Simulation summary

compound & symmetry & theory & remark & mixing enthalpy with respect to F$\bar{4}$3m Mn$_{2}$FeAs and F$\bar{4}$3m Mn$_{2}$NiAs [meV atom⁻¹] \\
\hline
Mn8FeNi3As4 & P-43m & r2SCAN & doubtful: it includes the strain energy of another functional's geometry & -0.131 \\